Calculated properties

BEEF-vdW gives tetragonal Ti2PdSi2 (space group P4/mbm) a formation energy of -0.7 eV/atom. r2SCAN+rVV10 predicts that a S substitutional on F (S(F)) in a sheet of AcFBrI (1 of 9 replaced) (remark: doubtful: it includes the strain energy of another functional's geometry) has a substitution energy of 5.9 eV. LDA gives tetragonal Cu2BiO4 (space group I41/a) a density of states within about 0.4 eV of the Fermi level of 0.477 states/eV per atom and a largest spin moment on one atom of 0.000 μB. HSE06+D3(BJ) gives an I substitutional on Se (I(Se)) (site 2 of 3) in orthorhombic W2SSe3 (space group Imm2) (x_I = 8.33%) a calculated widest gap near the Fermi level of 0.990 eV and a calculated gap between filled and empty levels of 0.000 eV.